Simulation summary

| Crystal | Space group | Case | expt. | Method | Result |
|---|---|---|---|---|---|
| WVS3Se | P3m1 | +1% biaxial strain in the (0001) plane | - | MS2 | density of states within about 0.2 eV of the Fermi level 0.246 states/eV per atom; spin polarisation near the Fermi level -58.84 %; largest spin moment on one atom 0.947 μB |
| MnCo₂Sn | Fm3̄m | ε_[110] = -3%, uniaxial | unstrained MnCo2Sn (L2_1, Fm-3m): ordered moment 3.6 μB (for Mn) | PBEsol | density of states within about 0.2 eV of the Fermi level 0.327 states/eV per atom; mean Fermi velocity 5.310 10⁵ m/s; spin polarisation near the Fermi level 82.86 %; largest spin moment on one atom 3.121 μB; energy relative to the unstrained cell 8.569 meV/atom; uniaxial stress, positive in tension -7.110 GPa |
| CoNiCuAl₂ | P3m1 | +3% shear deformation between [0001] and [11̄00] | - | vdW-DF-cx | density of states within about 0.2 eV of the Fermi level 0.572 states/eV per atom; energy relative to the unstrained cell 1.778 meV/atom; shear stress 1.455 GPa |
| Hf2NbCN2 | I4/mmm | - | - | HSE06 | density of states within about 0.2 eV of the Fermi level 0.235 states/eV per atom |